{"compound": "Sc2Au2CuAg", "space_group": "#139", "method": "HISS", "volume [Å³/atom]": 17.7}